amorphous Al2O3 surface with an OH density of 7.2 nm⁻², reaction APTES → C9H22NO3Si* + H* (by N-H scission; APTES = (3-aminopropyl)triethoxysilane), 1.11 nm² of surface per supercell by r2SCAN+rVV10 (remark: crowded by its periodic images; one patch of a glass that a learned potential made; the slab has a lower form) => Bader charge on the reacting Al atom in the transition state 2.58 e, Bader charge on the reacting O atom in the transition state -1.56 e, Bader charge on the reacting N atom in the transition state -1.44 e, Bader charge on the reacting H atom in the transition state 0.62 e
AlN(10-10) surface with every top-layer Al capped by one NH2 and every top-layer N capped by one H, reaction N-AlMe2* + H → N-AlMe* + CH4 (ligand's removal by a hydrogen atom; following N-H* + AlMe3 → N-AlMe2* + CH4; the grafted Al is bonded to one N and one NH2 of the surface), slab model with a 0.93 nm² lateral cell by r2SCAN+rVV10 => Bader charge on the reacting Al atom in the transition state 2.27 e, Bader charge on the reacting C atom in the transition state -0.54 e, Bader charge on the reacting H atom in the transition state -0.16 e